Compound	Space group	Case	Functional	Remark	Result
Hf<sub>2</sub>CS	R3m	N<sub>S</sub> defect, 6.25% N	DFT-HSE06	-	density of states N(E) averaged over approximately E<sub>F</sub> ± 0.4 eV 0.072 states/eV per atom
Ta2SnO6	C2/m	(110) surface, 10.6 Å film	DFT-r2SCAN	-	ionization potential 7.33 eV
AgCu2	P-3m1	(11-20) surface, 4.0 Å film	DFT-r2SCAN	-	E<sub>vac</sub> − E<sub>F</sub> 4.33 eV
Ge8S3Se3Te2	Cm	-	rVV10	-	hole conductivity effective mass (directional harmonic mean) 0.752 m₀; Voigt–Reuss–Hill shear modulus 12.99 GPa; aggregate Young's modulus Y (VRH) 33.44 GPa; isotropic Poisson ratio (VRH) 0.287
Y<sub>3</sub>PdPtCd<sub>4</sub>	Cm	-	DFT-PBEsol	-	calculated energy gap 0.00 eV
GaAl2C	P63/mmc	(10-10) surface, 5.3 Å film	DFT-r2SCAN	doubtful	E<sub>vac</sub> − E<sub>F</sub> 4.08 eV
Sc<sub>6</sub>Zn<sub>5</sub>Sn	Cmmm	-	DFT-HSE06	-	density of states N(E) averaged over approximately E<sub>F</sub> ± 0.4 eV 0.492 states/eV per atom
CrRu2	P63/mmc	(10-10) surface, 3.6 Å film	DFT-r2SCAN	-	E<sub>vac</sub> − E<sub>F</sub> 4.16 eV
cubic Mo<sub>4</sub>GaS<sub>8</sub>	-	-	DFT-PBEsol	doubtful: the smearing may have much effect on the result	spin polarisation near the Fermi level -5.67 %; highest spin magnetic moment among all atomic sites 0.096 μ_B
ZnAl<sub>3</sub>	C2/m	(010)-oriented surface, 4.2 Å film	DFT-PBEsol	-	surface energy γ 1.11 J m⁻²
Ta<sub>3</sub>Mo	-	(100) thin film, about 9 Å thick ({110} on the underlying cubic axes), with W for the outermost Mo	DFT-PBEsol	-	density of states N(E) averaged over approximately E<sub>F</sub> ± 0.2 eV 0.969 states/eV per atom
Zr3MoSi2	Pmc21	Mn substituting for Mo, 1 in 4	DFT-PBEsol	-	a-axis lattice constant 3.455 angstrom; unit cell dimension b 9.017 angstrom; c-axis lattice parameter 6.912 angstrom; average nearest-neighbor distance at the 4-coordinate dopant site 2.636 angstrom; change in cell volume per atom -0.071 %
InTaO4	I41md	neutral O vacancy (next to 1 In and 2 Ta), 24-atom cell	DFT-r2SCAN	-	onset energy of strong light absorption (abs. coeff. 10/μm) 2.510 eV; reflectance at 589 nm 19.43 %; refractive index n (λ = 589 nm) 2.575; imaginary refractive index (589 nm) 0.057; refractive index n (λ = 193 nm) 2.037; imaginary refractive index (193 nm) 1.478
PtAu	P6<sub>3</sub>/mmc	neutral V<sub>Pt</sub> defect, 48-atom cell, Pt-rich	PET-OMat-S (machine-learned potential)	-	E<sub>form</sub> 1.08 eV
double perovskite strontium gallium tantalate	Fm-3m	P<sub>O</sub> defect, 1 in 18	DD-RSH-CAM	doubtful: the run may have ended in a false, metastable or unconverged electronic or spin state	calculated largest gap near E<sub>F</sub> 1.990 eV; calculated gap between the highest occupied and lowest unoccupied levels 0.000 eV; net spin magnetization integrated over the cell 0.500 μ_B; highest spin magnetic moment among all atomic sites 0.224 μ_B
breathing pyrochlore CuGaCr<sub>4</sub>S<sub>8</sub>	-	neutral Cr<sub>i</sub> defect, 28-atom cell	PBEsol+DMFT	not the ground state	max. long-lived d moment (PM state) 4.255 μ_B; maximum short-time (τ = 0) d-shell moment 4.348 μ_B